Calculated properties

When a neutral S atom on C's site in hydrogen-terminated 4H-SiC(11$\bar{2}$0) surface (1.07 nm² cell) is calculated with r2SCAN+rVV10 (remark: the dopant has lost some of that site's bonds), the mean length of the S atom's bonds to the host (in the top atomic layer) is 2.19 Å and the mean length of the S atom's bonds to the host (in the top atomic layer, without that site's H) is 2.15 Å. When a neutral S atom on Ge's site in Ge(110) surface with Cl termination (1.36 nm² cell) is calculated with r2SCAN+rVV10 (remark: includes a rearrangement of the surface; includes the strain of a crowded layer), the average S–host bond length for S in the second atomic layer is 2.40 Å and the mean length of the S atom's bonds to the host in the fourth atomic layer is 2.38 Å.